First-principles data

compound, space group, system, theory, remark, result
gas-phase ligand-exchange reaction ZrH2Cl2 + SiH4 → ZrH3Cl + SiH3Cl, -, -, PBE0-D3(BJ)//ωB97X-D3(BJ), not checked against measurements, enthalpy of reaction at 298 K 133.3 kJ mol⁻¹
bare W(110) slab, -, "C atom (bonded to 3 F and C) of intact adsorbed CF3COOH, surface coverage 0.88 nm⁻²", RPBE ΔSCF on r²SCAN+rVV10 geometries, "its lab check passed, but had no case like this", "EB(C 1s) (EF = 0, calibrated to one experimental line) 291.48 eV"
orthorhombic molybdenum cobalt boride (MoCo2B4), Immm, -, LAK, not checked against measurements, spin-summed Fermi surface area 20.8 Å⁻²; Fermi velocity averaged over the Fermi surface 4.63 ×10⁵ m/s; DOS at EF 0.256 states/(eV atom)
CoCp(CO)2 adsorbed on a free monolayer of WSe2, -, 0.66 intact molecules per nm², RPBE-D3//r²SCAN+rVV10, not checked against measurements, Ead (negative values indicate attraction to the surface) -0.59 eV
O vacancy close to the Ge(001)/SiO2 interface, -, "site with 1 Ge and 1 Si neighbors in amorphous SiO2, 0.7 Å away from interface 2", HSE06, one site in one model, "total spin magnetic moment (q = +1) 1 Bohr magnetons; shortest Si-Ge distance across the vacancy in charge state +1 3.84 Å; largest atomic Hirshfeld spin population, on Ge, charge state +1 0.47 Bohr magnetons"
amorphous In-Zn oxide (In:Zn = 1:2), -, "O atom (bonded to 1 In and 3 Zn; 3.23 Å from the defect) at interstitial H (charge +1; as a hydroxyl; nearest metals Zn at 2.3 Å, Zn at 2.5 Å, In at 2.7 Å, In at 2.7 Å and In at 2.7 Å)", r²SCAN, "not checked against measurements; a learned potential made the glass; without the cell's charged background, about 0.2 eV higher per unit of positive charge; with the core hole its sign may differ", "initial-state O 1s core-level binding energy shift relative to the O average in the defect-free film -0.12 eV; O 1s binding energy shift in the initial-state approximation, relative to the same atom without the defect 0.39 eV"
O interstitial near the amorphous HfO2/amorphous Al2O3 interface, -, "z = 5.1 Å into a-Al2O3 (z = 0 at interface 2), nearest bonded atoms 2 O at q = +2 and 3 Al at q = -2", TASK, one site in one model; a metastable level in HSE06; the glass itself may hold the carrier; its depth differs with its charge; the same calculation in HSE06 missed its lab check, thermodynamic transition level ε(+2/+1) relative to the valence band maximum of amorphous HfO2 0.40 eV
diffusion of the interstitial H along the Σ5 (310)[001] symmetric tilt grain boundary in θ-CuAl2, -, -, PBEsol, not checked against measurements, defect segregation energy with respect to bulk CuAl2 (negative = bound) 0.00 eV
a-In–Ga–Zn–O with cation ratio In:Ga:Zn = 3:2:1, -, "O atom (neighbours Ga at 1.86 Å (which has 4 O), Ga at 1.94 Å (5 O), Zn at 2.05 Å (5 O), In at 2.36 Å (6 O); 2.26 Å from the defect) at an O vacancy (charge +2; the missing O was bonded to 1 In, 2 Ga and 1 Zn; nearest metals In at 2.3 Å, Ga at 2.3 Å, Ga at 2.4 Å, Zn at 2.9 Å and Ga at 3.0 Å)", r²SCAN, such values missed their lab check; a learned potential made the glass, ¹⁷O NMR quadrupolar coupling parameter C_Q 3.38 MHz; electric-field-gradient (EFG) asymmetry η 0.80
trisilylamine adsorbed on a free monolayer of WS2, -, 0.72 intact molecules per nm², HSE06-D3//r²SCAN+rVV10, not checked against measurements, Ead (negative values indicate attraction to the surface) -0.84 eV
β-Si3N4(10-10) with 4.5 NH2 and 4.5 NH per nm², -, "band of the Si-N stretch of NH2 bonded to Si (2 modes per cell) at the reacting site after the step N-H* + HfCl4 → N-HfCl3* + HCl, 1.3 nm² cell", PBEsol, "not checked against measurements; the product may have lower forms; rough, from few k-points", "IIR per cell (in-plane, x + y) 12 km/mol"
aqueous-phase scission of the gallium–antimony bond in Ga(OH)2(H2O)-SbH2 (a molecular model for GaSb) by HBr, -, "pathway with the new ligand coordinating to the metal first, 3 additional explicit waters, preformed etchant complex at 1 mol/L", r²SCAN-D4/SMD//B3LYP-D4, "this method missed its lab check; the metal has fewer neighbors than in many solids, so may react far more easily than its film; the metal may hold too few waters; ωB97M-V's barriers on metals are below measured ones", Gibbs free energy barrier at 25 °C (largest rise from the reactants or any preceding minimum) 96.5 kJ mol⁻¹; log10 of the per-bond transition state theory rate in s⁻¹ at 25 °C with 1 M preformed etchant complex -4.1
C_O with added H near the a-HfO2/a-InGaZnO4 interface, -, "d_int = 6.1 Å (in a-InGaZnO4, from interface #1)", HISS, one site in one model; includes a wider rearrangement of the stack; an unsure charge correction; the passivant doesn't stay bonded at the defect; its depth differs with its charge; not checked against measurements, "binding energy Eb referenced to an isolated H atom, positive for a bound state, for the Fermi level at the valence band maximum of amorphous InGaZnO4 5.86 eV; H binding energy with EF at midgap of a-InGaZnO4 (free-atom reference, positive = bound) 4.09 eV; energy released on binding a free H atom, with the Fermi level at the conduction-band minimum of amorphous InGaZnO4 2.31 eV"
O3 on the (101) surface of α-cristobalite SiO2 carrying 4.9 OCH3 groups per nm², -, "coverage 0.61 per nm², reacted: split into CH2O (with CH2 from the surface, unbound) and O2 (unbound), 1 O-O bond opened", r²SCAN+rVV10, not checked against measurements; other products may be lower, E_ads for reactive adsorption from the gas phase (negative if exothermic) -3.53 eV
bare GaAs(110) surface, -, "surface As atom (bonded to 2 Ga, and to O of the adsorbate; 1.3 Å above the adsorbate-free surface's top heavy atom) beside intact adsorbed O3, surface coverage 0.74 nm⁻²", r²SCAN ΔSCF on r²SCAN+rVV10 geometries, "its lab check passed, but had no case like this; at best metastable, as a reacted form is lower; a bond of the surface opens", binding energy offset of the arsenic 3d5/2 photoemission peak from the substrate's own peak 0.73 eV; As 3d5/2 initial-state shift vs. the substrate line 0.40 eV; relaxation contribution to the As 3d5/2 chemical shift with respect to the substrate peak 0.33 eV
Al(CH3)Cl/Rh(100), -, -, r²SCAN+rVV10//rev-vdW-DF2, "the same calculation in rev-vdW-DF2 missed its lab check; some starts fell apart, so it may be short-lived", "reaction energy to form it from solid aluminum and gaseous CH4, HCl and H2 -2.99 eV"